Task: estimate the rev-vdW-DF2 result for the band of the symmetric Hf-Cl stretch of Cl bonded to Hf (one mode per cell) at the reacting site after the step Si-H* + HfCl4 → Si-HfCl3* + HCl on 2×1-reconstructed (100) face of silicon with one hydrogen atom chemisorbed on every dimer atom (in-plane cell area of 1.2 nm²) (remark: not checked against measurements; the product may have lower forms).
Answer: infrared intensity I<sub>⊥</sub> (per cell, field perpendicular to the surface plane) 5.6 km/mol